{"formula": "Ca2MgPt2", "case": "(100) surface slab, with a thickness of about 9 Å", "xc": "DFT-HSE06", "WF [eV]": 3.2}
{"formula": "MgY2(110) surface", "sg": "P4/mmm, no. 123", "case": "film 7.8 angstroms in thickness", "xc": "WC", "WF [eV]": 2.5}
{"formula": "Ag4Al(100) surface", "sg": "I4/m, no. 87", "case": "film 9.5 angstroms in thickness", "xc": "TASK", "WF [eV]": 3.4}
{"formula": "Sc4C2F3", "case": "nitrogen at the carbon position in a sheet, 1 of 8 replaced", "xc": "DFT-HSE06", "WF [eV]": 3.5}
{"formula": "Ba2MgAu(110) surface", "sg": "P4/mmm, no. 123", "case": "film 11.4 angstroms in thickness", "xc": "DFT-r2SCAN", "WF [eV]": 2.4}
{"formula": "Ti2RuSi2", "case": "(100) surface slab, ~9 Å thick, indexed on the ordered crystal's axes, outermost Ti replaced by Hf", "xc": "rev-vdW-DF2", "WF [eV]": 4.2}
{"formula": "Rh7In3(110) surface", "sg": "C2/m, no. 12", "case": "film 7.7 angstroms in thickness", "xc": "r²SCAN+D3(BJ)+SOC", "WF [eV]": 4.6}
{"formula": "Au4Ag5(100) surface", "sg": "I4/mmm, no. 139", "case": "film 8.6 angstroms in thickness", "xc": "DFT-PBEsol", "WF [eV]": 4.5}
{"formula": "Ta3Mo(001) surface", "sg": "P2_1/m, no. 11", "case": "film 11.0 angstroms in thickness", "xc": "DFT-PBEsol", "WF [eV]": 4.0}
{"formula": "Ca2PtPd(110) surface", "sg": "Fm-3m, no. 225", "case": "film 4.9 angstroms in thickness", "xc": "HSEsol", "WF [eV]": 3.0}
{"formula": "Fe2Co2PtNi", "sg": "P-3m1", "case": "(11-20) surface, 8.1 Å film", "xc": "DFT (LDA)", "WF [eV]": 5.1}
{"formula": "Ti6In2N", "sg": "Fm-3m", "case": "(111) surface, 19.1 Å film", "xc": "vdW-DF2", "WF [eV]": 4.7}
{"formula": "TaWCN(11-20) surface", "sg": "P-6m2, no. 187", "case": "film 5.8 angstroms in thickness", "xc": "optB88-vdW", "WF [eV]": 4.8}
{"formula": "NiAlP(110) surface", "sg": "F-43m, no. 216", "case": "film 7.7 angstroms in thickness", "xc": "DFT-HSE06", "WF [eV]": 4.4}
{"formula": "Ta4WSe10", "sg": "Cm, no. 8", "case": "2D sheet, 1-layer", "xc": "rVV10", "WF [eV]": 5.4}
{"formula": "LaBi3", "case": "(100) surface slab, ~9 Å thick ({110} of the parent tetragonal lattice)", "xc": "v2-sregTM", "WF [eV]": 3.6}